HSE predicts that Ca3MgMnO6 in R-3c has an optical permittivity ε_opt of 3.98, a refr. index of 1.99, a birefringence of 0.037, a below-gap reflectance of 0.110 and an electronic polarisability of 15.1 Å³ per formula unit. r²SCAN gives Al2BaSiS6 in P1 (remark: signs depend on the cell's orientation) a piezoelectric constant e11 of 0.20 C/m2, a piezoelectric constant e12 of 0.00 C/m2, a piezoelectric constant e13 of 0.08 C/m2, a piezoelectric constant e14 of -0.10 C/m2, a piezoelectric constant e15 of -0.23 C/m2 and a piezoelectric constant e16 of 0.07 C/m2.